With HSE06 hybrid DFT, we obtain for Pd₂P₄S₁₁O [P2, #3] (remark: doubtful: the cell and its end members may not have kept one structure) an excess enthalpy over a mechanical mixture of Pmna PdP₂O₆ and Pmna PdP₂S₆ of 16.86 meV per atom.
With vdW-DF2, we obtain for Pd2P4S5O7 [P1] (remark: doubtful: the cell and its end members may not have kept one structure) an excess enthalpy over a mechanical mixture of Pmna PdP₂O₆ and Pmna PdP₂S₆ of 14.27 meV per atom.
With MACE-MPA-0 (machine-learned potential), we obtain for Pd₂P₄SO₁₁ [P2, #3] (remark: doubtful: the cell and its end members may not have kept one structure) an excess enthalpy over a mechanical mixture of Pmna PdP₂O₆ and Pmna PdP₂S₆ of 48.24 meV per atom.